Simulation summary

V2Fe3NiZn6 [I4mm]; PBEsol (remark: doubtful); net moment 0.62 μB/atom